Simulation summary

We ran HSE06 on the point defect Lu$_\text{Sr}$ (site 1 of 2) in monoclinic S$_5$SeSr$_6$ (space group C2/m) (site fraction 1/24) (remark: doubtful) and found that its ΔE$_{sub}$ is 1.09 eV.

We ran MACE-MPA-0 (machine-learned potential) on the point defect Sc$_\text{Zr}$ (13-fold site) in hexagonal CoSn$_2$Zr$_6$ (space group P-62m) (site fraction 1/18) and found that its ΔE$_{sub}$ is 0.03 eV.

We ran HSE06+D3(BJ) on the point defect K$_\text{Li}$ in triclinic LiO$_8$ (space group P-1) (site fraction 1/4) (remark: doubtful: the cells may differ in a second way, such as a distortion that only some of them made, so their differences needn't come from the stated change) and found that its ΔE$_{sub}$ is -1.40 eV.

We ran SevenNet-0 (machine-learned potential) on the point defect Pb$_\text{Bi}$ (8-fold site) in hexagonal Bi$_5$La$_3$Mg (space group P6$_3$/mcm) (site fraction 1/20) and found that its ΔE$_{sub}$ is 0.33 eV.

When the point defect In$_\text{Sn}$ (site 2 of 8) in monoclinic CSi$_7$Sn$_8$ (space group Cm) (site fraction 1/24) is calculated with LDA (remark: doubtful: it includes the strain energy of another functional's geometry), the ΔE$_{sub}$ is 0.44 eV.

We ran vdW-DF2 on Sc substituting for In in AgInTe2 (space group I-42d) (1 in 8) (remark: doubtful: it includes the strain energy of another functional's geometry) and found that its ΔE$_{sub}$ is -1.87 eV.

We ran HSE06 on the point defect Mn$_\text{Co}$ in cubic AsCoNi (space group F-43m) (site fraction 1/8) and found that its ΔE$_{sub}$ is 1.16 eV.

We ran HSE06 on the point defect La$_\text{Hf}$ in tetragonal Co$_2$HfSi$_2$ (space group I4/mmm) (site fraction 1/5) and found that its ΔE$_{sub}$ is 0.89 eV.